## CoAl(001)/PbZr0.5Ti0.5O3(001)/CoAl(001) capacitor (P4mm film, Co-terminated electrodes) under short-circuit boundary conditions, 17 cation planes thick, ending in (Zr,Ti)O2, ordered alloy, CsCl-type CoAl strained to fit the film, abrupt single-domain model, at the interface that the polarization points away from
r²SCAN+rVV10 results
remark: not checked against measurements
areal density of contacts from the film's O to the electrode's Co: 12.6 per nm²
shortest length of contacts from the film's O to the electrode's Co: 1.86 Å
mean length of contacts from the film's O to the electrode's Co: 1.86 Å
areal density of contacts from the film's Zr to the electrode's Co: 12.6 per nm²
shortest length of contacts from the film's Zr to the electrode's Co: 2.94 Å
mean length of contacts from the film's Zr to the electrode's Co: 2.94 Å